When a C atom (bonded to O and Co; one of 2 alike) of intact adsorbed dicobalt hexacarbonyl tert-butylacetylene on adsorbate-free Rh(111) (adsorbate coverage of 1.01 per nm²) is calculated with r2SCAN on r2SCAN+rVV10 geometries (remark: at best metastable, as a reacted form is lower), the ground-state q_Bader(C) is 1.03 e, the Bader charge on C in the core-hole state, including the charge of the hole is 0.38 e and the extra electrons in the adsorbate's Bader volumes with the core hole relative to the ground state (overestimate of charge transfer) is 0.95.
We ran r2SCAN on an O atom (bonded to 1 In, 1 Ga and 2 Zn; 2.93 Å from the defect) at an O vacancy holding one H (charge +1; as H on metal; the missing O was bonded to 1 Ga and 2 Zn; nearest metals Ga at 1.8 Å, Zn at 2.0 Å, Zn at 2.5 Å, Zn at 3.5 Å and Zn at 3.7 Å) in amorphous In-Ga-Zn-O (In:Ga:Zn = 1:1:2) (remark: not checked against measurements; a learned potential made the glass; without the cell's charged background, about 0.2 eV higher per unit of positive charge; with the core hole its sign may differ) and found that its initial-state contribution to the O 1s binding energy shift from the average over O atoms in the defect-free film is -0.34 eV and its initial-state O 1s core-level shift (CLS) from the same atom's binding energy in the pristine structure is 0.17 eV.
We ran binary-encounter-Bethe (BEB) theory on Hartree-Fock orbitals with an ωB97M-V threshold on gaseous RuF2Cl (name: chlorodifluororuthenium) (remark: not checked against measurements; Hartree-Fock's electronic state may differ from DFT's) and found that its Maxwellian electron-impact ionization rate coefficient at Te = 2 eV is 9.1e-17 m³/s, its Maxwellian electron-impact ionization rate coefficient at Te = 3 eV is 9.5e-16 m³/s, its Maxwellian electron-impact ionization rate coefficient at Te = 5 eV is 7.7e-15 m³/s and its Maxwellian electron-impact ionization rate coefficient at Te = 10 eV is 4.8e-14 m³/s.
We ran r2SCAN on antipolar orthorhombic (Pbca) HfO2 with Zr on 25% of the cation sites, with the dopants filling adjacent cation planes in turn, normal to the polar phase's b axis (stress-free, Hf24Zr8O64 cell) (remark: not checked against measurements) and found that its energy relative to the polar orthorhombic Pca2_1 phase is -14.5 meV per formula unit.
When the gas-phase dissociation BMe2(StBu)⁺ → BMe2⁺ + StBu is calculated with ωB97M-V//ωB97X-D3(BJ) (remark: not checked against measurements), the reaction energy for dissociation at 0 K is 1.85 eV.
When the O-loss channel forming CrCl2⁻ in DEA to gaseous CrOCl2 is calculated with B2GP-PLYP-D3(BJ)//ωB97X-D3(BJ) (remark: not checked against measurements; spin-contaminated), the 0 K thermochemical threshold energy is 2.20 eV.
We ran HSE06 ΔSCF on r2SCAN+rVV10 geometries on a C atom (bonded to F and 2 C, and to Zn of the surface) of intact adsorbed hexafluorobutadiene on clean a-InGaZnO4 slab (adsorbate coverage of 0.86 per nm²) (remark: not checked against measurements; one small patch, and a learned potential made the glass; a bond of the surface opens) and found that its core-level C 1s binding-energy shift (relative to C bonded to 2 C and F in gaseous C4F6) is -2.10 eV.
We ran HSE06 ΔSCF on r2SCAN+rVV10 geometries on a C atom (bonded to H, C and N; one of 2 alike) of intact adsorbed 1,3-dimethylimidazol-2-ylidene on amorphous SiO2 with 4.1 Si-CH3 per nm² (coverage 0.69 per nm²) (remark: its lab check passed, but had no case like this; one small patch, and a learned potential made the glass) and found that its C 1s XPS binding energy referred to the vacuum level of the surface before adsorption and calibrated to a single measured peak is 291.47 eV.